SnTe2 (P-3m1, no. 164)
functional: r2SCAN+rVV10
band centre from the Fermi level (filled shells, Te 5p): -2.20 eV